Calculated properties

An O atom (bonded to 2 In and 1 Ga at 1.83 to 2.15 Å) in amorphous InGaZnO4 of low density (5.53 g/cm³) (defect-free, quenched sample 8) was studied in r2SCAN with semicore states (remark: such values missed their lab check; a learned potential made the glass), where its ¹⁷O quadrupolar coupling constant C_Q equals 4.37 MHz.